{"formula": "a free-standing (-111) film of 6 cation layers cut from monoclinic (P21/c) Hf0.5Zr0.5O2", "case": "Hf and Zr in alternate planes, bare, doped with 2 Lu for Hf and 1 O vacancy per 44 Å² cell, dopants in the middle layers", "xc": "LDA on r2SCAN+rVV10 geometries", "remark": "not checked against measurements", "E_sol(Lu), bixbyite Lu2O3 consumed, monoclinic HfO2 released [eV per Lu]": 0.706, "magnitude of the doping-induced change in the vacuum-level step [eV]": 0.00}
{"formula": "free-standing wurtzite (P6_3mc) AlN(0001) slab with 7 cation layers", "case": "p(2×2), +P face capped with 3 OH⁻ and −P face with 3 H⁺, 1 Lu on Al sites per 33 Å², dopants in the central layers", "xc": "PBEsol on r2SCAN+rVV10 geometries", "remark": "not checked against measurements", "solution energy (taking up rock-salt LuN and giving off wurtzite AlN) [eV per Lu]": 2.005}
{"formula": "slab model of the orthorhombic Pca21 ZrO2 (001) surface (free-standing, 6 cation layers)", "case": "polar direction c, 1×2 lateral cell, positive face capped with 2 OH⁻ and negative face with 2 H⁺, 2 Lu atoms on the Zr sublattice and 1 vacant O site per 53 Å² cell, dopants confined to the outermost cation layer of the positive-polarity face", "xc": "one-shot HSE06 on r2SCAN+rVV10 orbitals and geometries", "remark": "not checked against measurements", "E_sol(Lu), bixbyite Lu2O3 consumed, monoclinic ZrO2 released [eV per Lu]": -0.066}